We ran r2SCAN+rVV10 on intermetallic MnCo2Al4 in R-3m, No. 166 and found that its density of electronic states g(E) within roughly 0.4 eV on either side of the Fermi level is 0.406 states/eV per atom and its largest atomic spin magnetic moment is 3.259 Bohr magnetons.
When a Pd2TeSe2S(100) slab in P21, No. 4 (t_film = 6.1 Å) is calculated with GGA-PBEsol, the mean nearest-neighbour (NN) spacing is 2.365 Å, the extent of the slab's atomic coordinates along the surface normal is 5.029 Å and the shortest interatomic distance is 2.294 Å.
When the barium copper palladium oxide BaCu2PdO4 in Ama2, No. 40 is calculated with r²SCAN, the calculated electronic band gap is 0.00 eV.
We ran HSE12s on the (0001) surface of Ag3Zn3In in P63/m (9.3 Å film) and found that its work function Φ is 4.38 eV.